Calculated properties

At the DFT (r2SCAN) level, an O atom (bonded to 1 In, 1 Ga and 1 Zn; 3.48 Å from the defect) at an O vacancy with one H 3.6 Å away (charge -1; as H on metal; the missing O was bonded to 2 In and 1 Zn; the metals nearest to the vacant site are Zn at 1.4 Å, Ga at 1.5 Å, In at 2.4 Å, Zn at 2.9 Å and Zn at 3.5 Å) in InGaZnO₄ (amorphous, quench rate = 3 K/ps) (remark: not checked against measurements; a learned potential made the glass; metals trap two of the electrons, and in HSE06 such forms are almost never as stable as charge +1; without the cell's charged background, about 0.2 eV higher per unit of positive charge; with the core hole its sign may differ) shows an initial-state O 1s binding-energy shift (relative to its element's mean in the defect-free film) of 0.48 eV and an initial-state O 1s binding-energy shift (relative to the same atom without the defect) of 0.18 eV.
At the DFT (r2SCAN) level, an O atom (bonded to 2 Ga and 1 Zn; 2.94 Å from the defect) at interstitial H (charge -1; as a hydroxyl; nearest metals Ga at 2.4 Å, Zn at 2.5 Å, Ga at 2.7 Å, Zn at 2.8 Å and Ga at 2.9 Å) in amorphous gallium zinc oxide with an atomic Ga:Zn ratio of 2:1 (remark: not checked against measurements; a learned potential made the glass; metals trap two of the electrons; includes a lasting rearrangement of the glass; without the cell's charged background, about 0.2 eV higher per unit of positive charge; with the core hole its sign may differ) shows an initial-state O 1s binding-energy shift (relative to its element's mean in the defect-free film) of -0.35 eV and an initial-state O 1s binding-energy shift (relative to the same atom without the defect) of -0.11 eV.
According to DFT (r2SCAN), an O atom (bonded to 1 In and 3 Zn; 3.73 Å from the defect) at an O vacancy (charge +2; the missing O was bonded to 4 Zn; nearest metals Zn at 1.9 Å, Zn at 2.1 Å, Zn at 2.4 Å, Zn at 2.9 Å and Zn at 2.9 Å) in amorphous indium zinc oxide with an atomic In:Zn ratio of 1:3 (remark: not checked against measurements; a learned potential made the glass; without the cell's charged background, about 0.2 eV higher per unit of positive charge; with the core hole its sign may differ) has an initial-state O 1s binding-energy shift (relative to its element's mean in the defect-free film) of 0.84 eV and an initial-state O 1s binding-energy shift (relative to the same atom without the defect) of -0.07 eV.
At the DFT (r2SCAN) level, an O atom (bonded to 4 In; 2.63 Å from the defect) at an O vacancy (charge 0; the missing O was bonded to 4 In; nearest metals In at 1.7 Å, In at 2.1 Å, In at 2.1 Å, In at 2.3 Å and Ga at 3.3 Å) in amorphous In-Ga-Zn oxide (In:Ga:Zn = 3:2:1) (remark: not checked against measurements; a learned potential made the glass; with the core hole its sign may differ) shows an initial-state O 1s binding-energy shift (relative to its element's mean in the defect-free film) of 0.02 eV and an initial-state O 1s binding-energy shift (relative to the same atom without the defect) of 0.45 eV.
According to DFT (r2SCAN), an O atom (neighbours Ga at 1.85 Å (which has 4 O), Zn at 2.04 Å (3 O), In at 2.18 Å (5 O), Zn at 2.43 Å (5 O); 3.59 Å from the defect) at an O vacancy with one H 3.5 Å away (charge -1; as H on metal; the missing O was bonded to 2 In and 1 Zn; the metals nearest to the vacant site are In at 1.6 Å, Zn at 1.7 Å, Zn at 1.8 Å, In at 3.6 Å and Zn at 4.0 Å) in amorphous mixed oxide of indium, gallium and zinc in the atomic proportions 2:1:2 (remark: not checked against measurements; a learned potential made the glass; metals trap two of the electrons, and in HSE06 such forms are almost never as stable as charge +1; without the cell's charged background, about 0.2 eV higher per unit of positive charge; with the core hole its sign may differ) has an initial-state O 1s binding-energy shift (relative to its element's mean in the defect-free film) of 0.08 eV and an initial-state O 1s binding-energy shift (relative to the same atom without the defect) of -0.31 eV.
According to DFT (r2SCAN), an O atom (bonded to 3 Ga; 2.47 Å from the defect) at an O vacancy holding one H (charge -1; as H on metal; the missing O was bonded to 1 Ga and 2 Zn; nearest metals Zn at 1.3 Å, Zn at 2.0 Å, Ga at 2.7 Å, Ga at 3.2 Å and Ga at 3.4 Å) in amorphous gallium zinc oxide with an atomic Ga:Zn ratio of 1:2 (remark: not checked against measurements; a learned potential made the glass; metals trap two of the electrons, and in HSE06 such forms are almost never as stable as charge +1; without the cell's charged background, about 0.2 eV higher per unit of positive charge; with the core hole its sign may differ) has an initial-state O 1s binding-energy shift (relative to its element's mean in the defect-free film) of 0.39 eV and an initial-state O 1s binding-energy shift (relative to the same atom without the defect) of -0.28 eV.
According to DFT (r2SCAN), an O atom (bonded to 3 Ga; 3.17 Å from the defect) at interstitial H (charge +1; as a hydroxyl; nearest metals Ga at 2.6 Å, Ga at 2.6 Å, In at 2.7 Å, Zn at 2.8 Å and Ga at 2.8 Å) in amorphous mixed oxide of indium, gallium and zinc in the atomic proportions 2:3:1 (remark: not checked against measurements; a learned potential made the glass; includes a lasting rearrangement of the glass; without the cell's charged background, about 0.2 eV higher per unit of positive charge; with the core hole its sign may differ) has an initial-state O 1s binding-energy shift (relative to its element's mean in the defect-free film) of 0.38 eV and an initial-state O 1s binding-energy shift (relative to the same atom without the defect) of -0.17 eV.
According to DFT (r2SCAN), an O atom (bonded to 3 In and 1 Ga; 1.85 Å from the defect) at interstitial H (charge -1; as a hydroxyl; nearest metals Ga at 2.4 Å, Ga at 2.5 Å, In at 2.6 Å, In at 2.7 Å and Zn at 3.2 Å) in amorphous mixed oxide of indium, gallium and zinc in the atomic proportions 3:1:2 (remark: not checked against measurements; a learned potential made the glass; it may ionize in a larger cell; metals trap two of the electrons, and in HSE06 such forms are almost never as stable as charge +1; without the cell's charged background, about 0.2 eV higher per unit of positive charge; with the core hole its sign may differ) has an initial-state O 1s binding-energy shift (relative to its element's mean in the defect-free film) of 0.46 eV and an initial-state O 1s binding-energy shift (relative to the same atom without the defect) of -0.34 eV.